Calculated properties

compound & symmetry & system & method & remark & result \\
\hline
Ba5Nb4O15 & P-3m1 & Ga substituting for Nb (3-fold site), 1 in 4 & TASK & - & M$_{tot}$ per cell 2.008 Bohr magnetons; maximum spin magnetic moment on a single atom 0.593 Bohr magnetons \\
A15 RhCr$_3$ & Pm$\bar{3}$n & Fe on the Rh site (FeRh), 1 in 8 & r2SCAN meta-GGA & doubtful & a 4.782 Å; average of the 12 shortest interatomic distances from the doping site 2.749 Å; volume change per atom 12.84 % \\
face-centered cubic Ir & - & substitutional Ge impurity (GeIr), 1 in 27 & r²SCAN+SOC & - & substitutional energy 0.66 eV \\
ZnSnO$_2$ & Pm & (010)-oriented surface, 11.9 Å film & r2SCAN meta-GGA & - & ionization potential (IP) 4.50 eV \\
Ga$_4$ZnAs$_4$S & R3m & (11$\bar{2}$0)-oriented surface, 7.9 Å film & HSE06 hybrid DFT & - & calculated E$_{gap}$ 1.85 eV \\
W$_3$TaSe$_8$ & Imm2 & - & HSE06+D3(BJ) & - & electronic density of states near the Fermi level (within about 0.4 eV) 0.207 states/eV per atom \\
Mo$_4$W$_5$ & I4/mmm & - & GGA-PBEsol & - & V/N 15.5 Å^3/atom \\
PdNbSi & Pnma & Pb on the Nb site (PbNb), 12.5% Pb & r2SCAN meta-GGA & - & a 6.526 Å; lattice parameter b 3.811 Å; cell length c 7.495 Å; average of the 13 shortest interatomic distances from the doping site 2.987 Å; volume change per atom 3.122 % \\
In$_2$Zr$_4$N & I4$_1$/amd & (001)-oriented surface, 13.8 Å film & HISS & - & vacuum work function 4.00 eV \\
Zr$_4$ScN & P$\bar{1}$ & neutral Zr vacancy (VZr) (14-fold site), 36-atom cell & optPBE-vdW & - & electronic density of states near the Fermi level (within about 0.4 eV) 1.056 states/eV per atom \\
ZnIrMg & Imma & - & HLE17 & - & electronic density of states near the Fermi level (within about 0.4 eV) 0.475 states/eV per atom \\
CaSrSi & F$\bar{4}$3m & (110)-oriented surface, 10.4 Å film & GW (G0W0 from r²SCAN) & - & calculated minimum direct energy gap 1.314 eV \\
Sn$_2$La$_4$O & I4/mmm & (100)-oriented surface, 4.8 Å film & DFT-LDA & - & vacuum work function 2.79 eV \\
Pd$_3$Ti$_3$SiGe$_2$ & P$\bar{6}$2m & - & LAK & doubtful: it includes the strain energy of another functional's geometry & formation energy referenced to the P$\bar{6}$2m phases of TiPdGe and TiPdSi -5.972 meV/atom \\
NiMnSe$_2$ & P$\bar{3}$m1 & neutral Se vacancy (VSe), 36-atom cell & r2SCAN meta-GGA & - & average outward displacement of the defect's nearest neighbors -0.012 Å; displacement d$_{max}$ of the most displaced host atom 0.211 Å \\
Ga4Al2P3Sb2As & R3 & - & r2SCAN meta-GGA & - & ΔE$_f$ -0.40 eV atom⁻¹ \\
YbLaO$_3$ & Pnma & (100)-oriented surface, 6.0 Å film & r2SCAN meta-GGA & 4f levels left out & ionization potential (IP) 5.44 eV \\
In2ZrCl6 & C2/m & (001) surface, 5.7 Å film & HSE06 hybrid DFT & - & EA 3.71 eV \\
SnGe2Si3N8 & Imm2 & C substituting for N (next to 2 Ge and 2 Si), 1 in 16 & MACE-MPA-0 (machine-learned potential) & - & substitutional energy 2.31 eV \\
ZnPtSr & - & (10$\bar{1}$0)-oriented film, about 12 Å thick (on the ordered crystal's own axes) & HSE06 hybrid DFT & - & electronic density of states near the Fermi level (within about 0.2 eV) 0.272 states/eV per atom \\
PbMg$_2$S$_3$ & P$\bar{3}$m1 & (11$\bar{2}$0)-oriented surface, 5.7 Å film & r²SCAN+D3(BJ) & - & ionization potential (IP) 4.60 eV \\
Au$_2$RhY & I4/mmm & - & PET-OMat-S (machine-learned potential) & - & elastic constant C$_{44}$ 64.47 GPa; Poisson's ratio from the Hill-averaged bulk and shear moduli 0.335; polycrystalline longitudinal sound velocity 3.861 km s⁻¹; transverse elastic wave velocity in the polycrystal 1.923 km s⁻¹; Debye temperature Θ$_D$ from the average sound velocity 242.7 K \\
Au$_4$Ca$_3$Ge$_2$ & C2/m & - & HSE06 hybrid DFT & - & electronic density of states near the Fermi level (within about 0.4 eV) 0.358 states/eV per atom \\
Zr2ZnC & - & (001) film, about 9 Å thick (on the ordered crystal's own axes), with Hg for the outermost Zn & GGA-PBEsol & - & average nearest-neighbor distance ⟨d$_{NN}$⟩ 2.365 Å; vertical distance between the top and bottom atoms 7.082 Å; substituent–host NN distance in the slab 2.885 Å \\